Task: estimate the DFT-PBEsol result for the (100) surface of MgCdZn2O4 (I-4m2) (11.1 Å film).
Answer: ionization potential 4.5 eV

Q: What does rVV10 give for a sheet of ZnMoO4 (C2/c) (2 layers)?
A: The ionization potential is 7.7 eV.

Task: estimate the DFT-r2SCAN result for a SrSnS₂(100) slab (P2₁/m) (film thickness 12.6 Å).
Answer: ionization potential 4.8 eV

Task: estimate the r2SCAN+SOC result for a CsCuS(100) slab (Cmcm) (film thickness 7.9 Å).
Answer: ionization potential 2.7 eV

Q: What does DFT-PBEsol give for the (11-20) surface of BaIrAlO6 (P312) (5.1 Å film)?
A: The ionization potential is 6.0 eV.

Q: What does DFT-r2SCAN give for a slab cut parallel to the (100) plane of BaGaAlTe₄ (≈8-Å-thick layer with the outermost Te substituted by Se, indices in the ordered crystal's lattice basis)?
A: The ionization potential is 5.8 eV.

Task: estimate the DFT-PBEsol result for the (100) surface of RbNa2TaSe4 (I-42m) (15.1 Å film).
Answer: ionization potential 5.8 eV

Q: What does DFT (LDA) give for a slab cut parallel to the (001) plane of YAgS₂ (thickness t ≈ 12 Å (ordered-cell indices))?
A: The ionization potential is 5.6 eV.

Task: estimate the DFT (LDA) result for the (10-11) surface of CaZrO3 (R-3) (9.2 Å film).
Answer: ionization potential 5.5 eV

Task: estimate the DFT-r2SCAN result for an atomically thin sheet of Mg₂VI₆ (P3̄1m) (number of layers: 1).
Answer: ionization potential 5.5 eV

Q: What does optB88-vdW give for a NaBaAgSnSe₄(100) slab (I4̄) (film thickness 14.8 Å)?
A: The ionization potential is 5.6 eV.

Task: estimate the DFT-PBEsol result for the (010) surface of Hg5SeTe4 (Cm) (4.6 Å film).
Answer: ionization potential 5.0 eV

Task: estimate the r2SCAN+rVV10 result for a cesium manganese bromide(101̄0) slab (P6₃/mmc) (film thickness 13.1 Å) (remark: not the ground state).
Answer: ionization potential 5.1 eV

Q: What does DFT-r2SCAN give for an ordered In₀.₂Ga₀.₂Al₀.₆P(112̄0) slab (R3m) (film thickness 5.9 Å)?
A: The ionization potential is 5.7 eV.

Task: estimate the DFT-PBEsol result for a RbBeCl₃(010) slab (Cmc2₁) (film thickness 13.7 Å).
Answer: ionization potential 6.8 eV

Q: What does DFT-r2SCAN give for the (010) surface of Cu2GeS3 (Cmc21) (9.6 Å film)?
A: The ionization potential is 5.1 eV.

Q: What does HSE12 give for an atomically thin sheet of hafnium disulfide (R3̄m) (2 ML)?
A: The ionization potential is 7.2 eV.

Task: estimate the HSEsol result for a GaSiO₃(112̄0) slab (P3̄1m) (film thickness 4.7 Å) (remark: doubtful: the cells may differ in a second way, such as a distortion that only some of them made, so their differences needn't come from the stated change).
Answer: ionization potential 7.9 eV

Q: What does DFT-HSE06 give for a neutral O vacancy (next to 1 U) in a sheet of uranyl metaborate (calculated in a cell of 27 atoms) (remark: doubtful)?
A: The ionization potential is 6.0 eV.

Q: What does vdW-DF3-opt1 give for a lithium zinc phosphate(100) slab (I4̄) (film thickness 4.7 Å)?
A: The ionization potential is 7.7 eV.

Q: What does DFT (LDA) give for the (100) surface of Ca4BiTe2I (I4/mmm) (6.3 Å film)?
A: The ionization potential is 4.7 eV.

Q: What does DFT-r2SCAN give for a fluorite calcium fluoride(311) slab (film thickness 11.4 Å)?
A: The ionization potential is 7.6 eV.
In experiments on CaF2 (Fm-3m), the ionisation energy is 11.96 eV (printed as work function, counted from valence band top).

Task: estimate the DFT-HSE06 result for a CdTiTeO₆(112̄0) slab (P312) (film thickness 7.7 Å).
Answer: ionization potential 8.4 eV

Q: What does DFT-PBEsol give for Te on the Se site (site 1 of 2) in a sheet of ZrSe₂I₂ (1/12 substitution) (remark: doubtful)?
A: The ionization potential is 5.7 eV.

Q: What does rVV10 give for a sheet of GaSBr (Pmn21) (2 layers)?
A: The ionization potential is 6.6 eV.

Q: What does MS1 give for the (110) facet of potassium tetrafluoropalladate(II) (C2/m) (film thickness 5.0 Å)?
A: The ionization potential is 4.3 eV.

Q: What does DFT-HSE06 give for a RbLiRhF₆(112̄0) slab (P312) (film thickness 7.9 Å)?
A: The ionization potential is 7.7 eV.

Task: estimate the r2SCAN+rVV10 result for a gallium monoxide(100) slab (Immm) (film thickness 9.8 Å).
Answer: ionization potential 4.9 eV

Task: estimate the DFT-r2SCAN result for a CsHO(100) slab (Pnma) (film thickness 8.8 Å).
Answer: ionization potential 3.8 eV

Q: What does r2SCAN+D3(BJ)-ATM give for an atomically thin sheet of Sn₂GeS₂Se₄ (C2/m) (number of layers: 1)?
A: The ionization potential is 6.2 eV.

Task: estimate the mTASK result for the (100) surface of Sr3As2 (Immm) (9.1 Å film).
Answer: ionization potential 2.1 eV

Q: What does HSE06@PBE give for the (110) surface of pyrite-type MgTe2 (Pa-3) (12.4 Å film)?
A: The ionization potential is 5.2 eV.